DFT results

GeSi₄ (space group C2/m, No. 12), As at the Ge position, 1/6 substitution / PET-OMAD-S (machine-learned potential) / substitution energy 0.41 eV
CoPdPt₂Ge₂Si₂ (space group I4mm, No. 107) / PBEsol / formation energy -0.46 eV/atom
W₃Mo₅ (space group Pmmm, No. 47) / PBEsol / density of states within about 0.4 eV of the Fermi level 0.571 states/eV per atom
(0001)-oriented Cu₃Sn surface (space group P6₃/mmc, No. 194), slab thickness = 4.3 Å / LDA / work function 4.68 eV
BaSrSbVO₆ (space group Pm, No. 6) / PET-OMat-S (machine-learned potential) (remark: doubtful: it relaxed to a cell whose proportions differ from the given one's by over 8%) / shear modulus (Hill average) 28.80 GPa / Young's modulus (Hill average) 76.10 GPa / highest zone-centre vibration of the computed cell 771.8 cm⁻¹ / energy of mixing from Ba2SbVO6 and Sr2SbVO6 in the Pm structure 9.004 meV/atom / Poisson's ratio (Hill average) 0.321 / longitudinal speed of sound in a polycrystal 4.794 km/s
GeSi11 (space group P3m1), N substituting for Ge, 1 in 4 / PBE (remark: doubtful: it includes the strain energy of another functional's geometry) / substitution energy 1.29 eV
(100)-oriented Mg₅ZnO₆ surface (space group C2/m, No. 12), slab thickness = 12.8 Å / PBE / ionization energy 5.08 eV
AuBe (space group P213), neutral Au vacancy, 32-atom cell, Be-rich / PET-MAD-S 1.6 (machine-learned potential) / formation energy 1.33 eV
Hf₃ZrS₅Se₃ (space group Pm, No. 6) / LDA / calculated band gap 0.46 eV
SrPd₂BiP (space group I4mm, No. 107) / r2SCAN / calculated band gap 0.00 eV
Si₄Ge₃C (space group P4̄3m, No. 215), neutral C-site vacancy, 64-atom supercell, elemental reference states / PBE (remark: doubtful: it includes the strain energy of another functional's geometry) / formation energy 1.10 eV
CdZnO2 (space group R3m), (11-20) surface, 3.4 Å film / HSE06 / calculated smallest direct gap 3.126 eV